Computed values

Calculations on P$_{\mathrm{Si}}$–N$_{\mathrm{O}}$ in alpha-quartz SiO$_{2}$ (charge +1, spin 1/2, about C1 symmetry, nucleus: O with 1 P at 1.53 Å and 1 Si at 1.68 Å, 2.53 Å from the atom with the most spin) with HSE06 yield a principal ¹⁷O hyperfine value (smallest in size) of 3.48 MHz, a principal ¹⁷O hyperfine value (middle in size) of 3.74 MHz, a principal ¹⁷O hyperfine value (largest in size) of -17.5 MHz and a core-polarization part of the isotropic ¹⁷O hyperfine coupling of 5.39 MHz.